| crystal | system | functional | result |
|---|---|---|---|
| single gas-phase pair of neutral Li and Rh atoms | lowest electronic state found, positive if the Rh end is positive | scalar-relativistic r2SCAN | dipole moment at R = 0.8 Å 2.61 D; dipole moment at R = 0.9 Å 2.25 D; dipole moment at R = 1 Å 1.76 D; dipole moment at R = 1.1 Å 1.20 D; dipole moment at R = 1.2 Å 0.63 D; dipole moment at R = 1.3 Å 0.07 D |
| an isolated pair of neutral Na and Ga atoms | lowest electronic state found, positive if the Ga end is positive | scalar-relativistic r2SCAN | dipole moment at R = 1.6 Å -4.55 D; dipole moment at R = 1.8 Å -4.74 D; dipole moment at R = 2 Å -2.69 D; dipole moment at R = 2.2 Å -3.37 D; dipole moment at R = 2.4 Å -3.86 D; dipole moment at R = 2.6 Å -4.20 D |
| single gas-phase pair of neutral Zr and Lu atoms | lowest electronic state found, positive if the Lu end is positive | scalar-relativistic r2SCAN | dipole moment at R = 0.35 Å -2.27 D; dipole moment at R = 0.4 Å 0.13 D; dipole moment at R = 0.45 Å 3.08 D; dipole moment at R = 0.5 Å 0.75 D; dipole moment at R = 0.6 Å -0.89 D; dipole moment at R = 0.7 Å -1.23 D |
| gaseous NiCl2(py) | py: pyridine | PBE0-D3(BJ) | permanent electric dipole moment 7.62 D; E(HOMO) -7.67 eV; calculated HOMO/LUMO gap, ΔE<sub>H</sub>-L 4.50 eV; ZPE correction to the electronic energy 246.4 kJ/mol; S° at T = 298 K 422 J/(mol K); ω of the strongest IR band (harmonic) 441 cm^-1 |
| gaseous GaEt3(thf) | thf: tetrahydrofuran | PBE0-D3(BJ) | permanent electric dipole moment 4.46 D; E(HOMO) -6.19 eV; calculated HOMO/LUMO gap, ΔE<sub>H</sub>-L 5.79 eV; ZPE correction to the electronic energy 821.5 kJ/mol; S° at T = 298 K 571 J/(mol K); ω of the strongest IR band (harmonic) 3019 cm^-1 |
| single gas-phase pair of neutral Br and Pd atoms | lowest electronic state found, positive if the Pd end is positive | scalar-relativistic r2SCAN | dipole moment at R = 2.2 Å 3.82 D |
| gaseous B(CH2tBu)Cl2 | - | PBE0-D3(BJ) | permanent electric dipole moment 1.65 D; E(HOMO) -8.62 eV; calculated HOMO/LUMO gap, ΔE<sub>H</sub>-L 7.24 eV; ZPE correction to the electronic energy 411.4 kJ/mol; S° at T = 298 K 411 J/(mol K); ω of the strongest IR band (harmonic) 945 cm^-1 |
| gaseous Bi(Me)3 | from the crystal with space group P-1, 2 formula units per primitive cell | rev-vdW-DF2 | permanent electric dipole moment (μ) 0.37 D; lowest vibrational frequency in the harmonic approximation 77 cm^-1; mean bond length ⟨d(Bi–C)⟩ 2.282 Å |